Computed values

PBEsol run on intermetallic ScIrGa(001) slab (space group Pnma, No. 62), 11.2 Å film finished: near-Fermi-level density of states (DOS, window half-width ≈ 0.2 eV) = 0.613 states/eV per atom
PBEsol run on NiSbTe(001) slab (space group P2₁3, No. 198), 6.3 Å film finished: near-Fermi-level density of states (DOS, window half-width ≈ 0.2 eV) = 0.792 states/eV per atom
HSE06 run on intermetallic Sr₄Cu₂Al₃(010) slab (space group C2/m, No. 12), 8.0 Å film finished: near-Fermi-level density of states (DOS, window half-width ≈ 0.2 eV) = 0.517 states/eV per atom
LDA run on CaAgCuSi2 (space group I-4m2), (100) surface, 8.2 Å film finished: near-Fermi-level density of states (DOS, window half-width ≈ 0.2 eV) = 0.354 states/eV per atom
HSE06 run on Sc2RuSn, (110) film, about 9 Å thick (on the ordered crystal's own axes) finished: near-Fermi-level density of states (DOS, window half-width ≈ 0.2 eV) = 0.543 states/eV per atom
r2SCAN run on intermetallic Co₂Ni₃(110) slab (space group I4/mmm, No. 139), 3.4 Å film finished: near-Fermi-level density of states (DOS, window half-width ≈ 0.2 eV) = 1.119 states/eV per atom, spin polarisation in the vicinity of the Fermi level = -68.71 %, highest spin moment of any atom = 2.026 μ_B
v2-sregTM run on TlSe-type In₀.₅Ga₀.₅Se(100) slab, 12.1 Å film finished: near-Fermi-level density of states (DOS, window half-width ≈ 0.2 eV) = 0.170 states/eV per atom
optB88-vdW run on intermetallic CaMg₆Zn₆(101̄1) slab (space group P6/mmm, No. 191), 4.2 Å film finished: near-Fermi-level density of states (DOS, window half-width ≈ 0.2 eV) = 0.425 states/eV per atom
HSE06 run on scandium titanium arsenide (Sc₂TiAs₃) (space group I4/mmm, No. 139) finished: near-Fermi-level density of states (DOS, window half-width ≈ 0.2 eV) = 0.281 states/eV per atom
r2SCAN run on zirconium zinc gallium carbide (Zr₄ZnGaC₂) (space group P6̄m2, No. 187) finished: near-Fermi-level density of states (DOS, window half-width ≈ 0.2 eV) = 0.558 states/eV per atom
PBEsol run on intermetallic Pt₅PdCu₄(110) slab (space group P4/mmm, No. 123), 7.7 Å film (remark: doubtful) finished: near-Fermi-level density of states (DOS, window half-width ≈ 0.2 eV) = 1.119 states/eV per atom
r2SCAN+rVV10 run on intermetallic Hf₅Fe₄Pd (space group P4/mmm, No. 123) finished: near-Fermi-level density of states (DOS, window half-width ≈ 0.2 eV) = 0.339 states/eV per atom
r2SCAN+SOC run on ordered Ta₀.₈Nb₀.₂C(001) slab (space group I4/m, No. 87), 6.7 Å film finished: near-Fermi-level density of states (DOS, window half-width ≈ 0.2 eV) = 0.311 states/eV per atom
LDA run on titanium tantalum antimonide (TiTaSb) (space group I4/mmm, No. 139) finished: near-Fermi-level density of states (DOS, window half-width ≈ 0.2 eV) = 0.657 states/eV per atom
r2SCAN run on intermetallic Pd₆Au₂Ag(100) slab (space group C2/m, No. 12), 8.4 Å film finished: near-Fermi-level density of states (DOS, window half-width ≈ 0.2 eV) = 1.300 states/eV per atom
r2SCAN run on zirconium copper arsenide (Zr₆CuAs₂), slab cut parallel to the (101̄0) plane, about 13 Å thick (on the ordered crystal's own axes), with Nb for the outermost Zr finished: near-Fermi-level density of states (DOS, window half-width ≈ 0.2 eV) = 0.717 states/eV per atom, spin polarisation in the vicinity of the Fermi level = 1.18 %, highest spin moment of any atom = 1.045 μ_B
rev-vdW-DF2 run on intermetallic MgRh₂Bi₄(101̄1) slab (space group R3̄m, No. 166), 11.6 Å film (remark: doubtful) finished: near-Fermi-level density of states (DOS, window half-width ≈ 0.2 eV) = 0.706 states/eV per atom
mTASK run on TiV2Ru (space group F-43m), (110) surface, 4.2 Å film finished: near-Fermi-level density of states (DOS, window half-width ≈ 0.2 eV) = 1.080 states/eV per atom
r2SCAN+rVV10 run on MnNiSTe (space group R3m, No. 160), 2D form, 2 layers (remark: doubtful) finished: near-Fermi-level density of states (DOS, window half-width ≈ 0.2 eV) = 0.436 states/eV per atom, spin polarisation in the vicinity of the Fermi level = 38.53 %, highest spin moment of any atom = 4.090 μ_B
WC+SOC run on RhIn2 (space group Fm-3m), (111) surface, 14.5 Å film (remark: doubtful) finished: near-Fermi-level density of states (DOS, window half-width ≈ 0.2 eV) = 0.606 states/eV per atom
r2SCAN+rVV10 run on cobalt molybdenum arsenide (CoMoAs₂) (space group P6₃/mmc, No. 194), (101̄0) surface, 11.8 Å film finished: near-Fermi-level density of states (DOS, window half-width ≈ 0.2 eV) = 0.696 states/eV per atom
HSE06 run on Pd2Cu2Sn (space group C2/m), (010) surface, 8.0 Å film finished: near-Fermi-level density of states (DOS, window half-width ≈ 0.2 eV) = 0.322 states/eV per atom
PBEsol run on intermetallic Fe₃Al (space group P6₃/mmc, No. 194) finished: near-Fermi-level density of states (DOS, window half-width ≈ 0.2 eV) = 0.815 states/eV per atom, spin polarisation in the vicinity of the Fermi level = 5.22 %, highest spin moment of any atom = 2.161 μ_B [measured: Fe3Al (ordered bcc, Fm-3m): ordered moment = 2.14 μB (for Fe, Fe site with eight Fe neighbours)]
r2SCAN run on intermetallic Ni₂CuAl₄(010) slab (space group Amm2, No. 38), 6.9 Å film finished: near-Fermi-level density of states (DOS, window half-width ≈ 0.2 eV) = 0.450 states/eV per atom